Simulation summary

crystal & symmetry & system & theory & remark & result \\
\hline
rutile GeO2 & P42/mnm & (100) surface, 11.2 Å film & DFT (r2SCAN) & - & ionization potential 8.82 eV \\
monoclinic Hf1 O7 Si1 Y2(010) slab & Cm & film thickness 4.6 Å & HSE06@PBE & - & ionization potential 6.06 eV \\
cubic Cl6 K1 Rb1 W1 & F-43m & molybdenum on the tungsten site, substituted fraction x = 1/4 & DFT (PBEsol) & - & density of states within about 0.4 eV of the Fermi level 0.800 states/eV per atom \\
LiNbO3-type zinc metagermanate(11-20) slab & R3c & film thickness 10.2 Å & PBE+D3 & doubtful: it includes the strain energy of another functional's geometry & surface energy 1.42 J/m2 \\